First-principles data

formula; space group; case; functional; remark; specific surface energy [J m-2]
tetragonal Cs2ReFBr5; I4mm; (100) surface, film thickness 3.7 Å; DFT-HSE06; not the ground state; 0.10
cubic V2Al3; P4132; (001) surface, film thickness 11.6 Å; r²SCAN+D3(BJ)-ATM; -; 2.02
trigonal Li2UN2; P-3m1; (11-20) surface, film thickness 5.2 Å; PBEsol+SOC; doubtful; 1.38
Ni3Fe; P4/mmm; (110) surface, 7.0 Å film; EAM (force field); -; 1.85
monoclinic Ga4BNP4; Cm; (010) surface, film thickness 3.6 Å; DFT-HSE06; -; 0.44
trigonal Nb4W2Mo3; P-3m1; (11-20) surface, film thickness 6.8 Å; HISS; doubtful: it includes the strain energy of another functional's geometry; 3.31
tetragonal Ir4RhAl5; P4/mmm; (110) surface, film thickness 4.2 Å; PET-OMat-S (machine-learned potential); -; 1.99
tetragonal LaAg2Al2; I4/mmm; (100) surface, film thickness 4.5 Å; r²SCAN+D4; -; 1.31
Au3In2Sn; P21/m; (010) surface, 7.7 Å film; rev-vdW-DF2; doubtful: it includes the strain energy of another functional's geometry; 0.71
Sc4TiIn5; P4/mmm; (110) surface, 4.4 Å film; DFT-PBEsol; -; 1.13
tetragonal TiPd4; I4/m; (001) surface, film thickness 5.8 Å; DFT (LDA); doubtful: it includes the strain energy of another functional's geometry; 2.25
tetragonal Mg4AlSn; P4/mmm; (101) surface, film thickness 11.6 Å; DFT-r2SCAN; -; 0.61
tetragonal Ta8Ru; I4/mmm; (110) surface, film thickness 6.9 Å; BEEF-vdW; doubtful: it includes the strain energy of another functional's geometry; 2.77
YPdGa2; Cmcm; (010) surface, 15.0 Å film; PET-MAD-S 1.6 (machine-learned potential); -; 1.24
rhombohedral Mn2Fe2Co; R-3m; (10-11) surface, film thickness 6.3 Å; DFT-r2SCAN; doubtful; 0.47
tetragonal Fe4CoPt2Ni; P4mm; (110) surface, film thickness 5.7 Å; DFT-PBEsol; -; 2.55